Simulation summary

## Ti2ZrPb3O9 (Pmm2)
r²SCAN results
remark: doubtful
hole effective mass mh* harmonically averaged over directions: 0.547 m0

## Pd2Ge (P63/mmc), at 10 gigapascals
GGA-PBEsol results
cell parameter a: 4.217 Å
cell parameter along the c axis: 5.427 Å
calculated density: 11.34 g cm⁻³
average nearest-neighbor distance: 2.528 Å
shortest Ge–neighbor distance in the first coordination shell: 2.435 Å
distance from germanium to the furthest atom in its first coordination sphere: 2.787 Å
expt.: Pd2Ge (Fe2P type, P-62m) at ambient pressure: density = 10.69 g/cm³ (X-ray density)

## TaZrBa2O6 (P4/mmm)
GGA-PBE results
cell volume per atom: 14.6 Å^3/atom

## NbWS2Se2 (P3m1)
GFN1-xTB (tight binding) results
cell volume per atom: 17.6 Å^3/atom

## ZrGeTe4 (Cmc21), under uniaxial strain of -3.6% in the [001] direction
PBE+D3(BJ) results
energy relative to the unstrained structure: 9.086 meV/atom
uniaxial stress (+ tensile, − compressive): -2.855 GPa

## ordered CdS0.5Se0.5 (P3m1), under biaxial strain of +1.6% in the (10-10) plane
Stillinger-Weber (force field) results
energy relative to the unstrained structure: 4.906 meV/atom
average in-plane normal stress (+ tensile, − compressive): 1.829 GPa

## Ni2PI (Cm)
PET-MAD-S 1.6 (machine-learned potential) results
cell volume per atom: 17.6 Å^3/atom

## NiCo2Nb (P4/mmm), using the NbCo2Al cell parameters
GGA-PBE results
net magnetic moment μ: 0.83 μB per atom

## AlBNSb (P3m1), using the AlBNAs cell parameters
r2SCAN+rVV10 results
density of states N(E) averaged over approximately EF ± 0.2 eV: 0.278 states/eV per atom

## YMg4Ca (P-6m2), under biaxial strain of +0.8% in the (0001) plane
GGA-PBEsol results
density of states N(E) averaged over approximately EF ± 0.4 eV: 0.841 states/eV per atom
energy relative to the unstrained structure: 0.750 meV/atom
average in-plane normal stress (+ tensile, − compressive): 0.605 GPa

## GeF2 (Pnma), +3% uniaxial strain along [010]
rev-vdW-DF2 results
calculated energy band gap: 4.12 eV

## Y2ZrO5 (Pnma), +2% uniaxial strain along [001]
GGA-PBEsol results
remark: doubtful
hole effective mass mh* harmonically averaged over directions: 4.517 m0

## SbGa3N2AsP (Cm)
MACE-MPA-0 (machine-learned potential) results
cell volume per atom: 18.0 Å^3/atom

## ordered WSe0.25S1.75 (Cm), under biaxial strain of -3% in the (100) plane
PBE+D3(BJ) results
hole effective mass mh* harmonically averaged over directions: 0.821 m0
energy relative to the unstrained structure: 31.51 meV/atom
average in-plane normal stress (+ tensile, − compressive): -9.871 GPa

## PbHgBaSe3 (P-6), at 2 gigapascals
GGA-PBE results
cell volume per atom: 31.9 Å^3/atom

## Sn4Cu3Au (C2/m), (001)-plane biaxial strain: +1.6%, cell clamped out of plane
CHGNet 0.3.0 (machine-learned potential) results
energy relative to the unstrained structure: 5.402 meV/atom
average in-plane normal stress (+ tensile, − compressive): 2.457 GPa